r2SCAN+U gives Ba2BiPuO6 (space group C2/m) a mean Bader charge (Ba) of 1.59 e, a mean Bader charge (Bi) of 1.96 e, a mean Bader charge (Pu) of 2.54 e and a mean Bader charge (O) of -1.28 e.

DFT-r2SCAN predicts that Ba₂IrSi (space group P3̄m1, No. 164) has a mean Bader charge (Ba) of 1.16 e, a mean Bader charge (Ir) of -2.13 e and a mean Bader charge (Si) of -0.18 e.

DFT-r2SCAN predicts that Rb₂SnH₄ (space group P2₁/m, No. 11) has a mean Bader charge (Rb) of 0.81 e, a mean Bader charge (Sn) of 0.58 e and a mean Bader charge (H) of -0.55 e.

DFT-r2SCAN predicts that Sc₇Mg₅ (space group Cm, No. 8) has a mean Bader charge (Mg) of -0.30 e.

DFT-r2SCAN gives C11b Zr₂Pd a mean Bader charge (Pd) of -1.55 e.

r2SCAN+rVV10 gives Rb₂Na₂CdP₂ (space group R3̄m, No. 166) a mean Bader charge (Rb) of 0.72 e, a mean Bader charge (Na) of 0.81 e, a mean Bader charge (Cd) of 0.03 e and a mean Bader charge (P) of -1.54 e.

DFT-r2SCAN gives MgZn₄Al (space group Immm, No. 71) a mean Bader charge (Mg) of 1.59 e, a mean Bader charge (Zn) of -0.57 e and a mean Bader charge (Al) of 0.69 e.

DFT-r2SCAN gives Sr₂Ir₂Cu (space group Immm, No. 71) a mean Bader charge (Sr) of 1.32 e, a mean Bader charge (Ir) of -1.20 e and a mean Bader charge (Cu) of -0.23 e.

r2SCAN+U predicts that AlVO3 (space group P-1) has a mean Bader charge (Al) of 2.59 e, a mean Bader charge (V) of 1.95 e and a mean Bader charge (O) of -1.51 e.

r2SCAN+rVV10 gives CsMnZrSe₃ (space group Cmcm, No. 63) a mean Bader charge (Cs) of 0.80 e, a mean Bader charge (Mn) of 0.93 e, a mean Bader charge (Zr) of 1.86 e and a mean Bader charge (Se) of -1.20 e.

r2SCAN+U gives Li₃Ni₂RuO₆ (space group C2/m, No. 12) a mean Bader charge (Li) of 0.91 e, a mean Bader charge (Ni) of 1.29 e, a mean Bader charge (Ru) of 2.07 e and a mean Bader charge (O) of -1.23 e.

r2SCAN+rVV10 predicts that C₆H₄LiNO₃ (space group C2/c, No. 15) has a mean Bader charge (Li) of 0.90 e, a mean Bader charge (C) of 0.44 e, a mean Bader charge (O) of -1.11 e, a mean Bader charge (N) of -0.70 e and a mean Bader charge (H) of 0.13 e.